[HSE03] Li3GaI4 (I4/mmm): calculated VBM–CBM gap = 2.05 eV
[PBEsol] ZrRhPdCu (Pmmm), with the lattice vectors of ZrRhPdAu: calculated VBM–CBM gap = 0.00 eV
[PBEsol+DMFT] Hf3FeRh2 (P4/mmm): calculated VBM–CBM gap = 0.00 eV
[rMS-RPBEl] TaVIr6Al4 (I4/mmm), -1.2% [001] uniaxial strain: calculated VBM–CBM gap = 0.00 eV
[HSE06] NbW7 (P4/mmm): calculated VBM–CBM gap = 0.00 eV
[LDA] hexagonal tripotassium antimonide: calculated VBM–CBM gap = 0.29 eV; vs observed: band gap 1.1 eV (α)
[r2SCAN] Ba2Au (P-3m1), shear strain of +1.5% between the [11-20] and [0001] directions: calculated VBM–CBM gap = 0.00 eV
[TPSS] Ti2Pt2GeSi (P-4m2): calculated VBM–CBM gap = 0.92 eV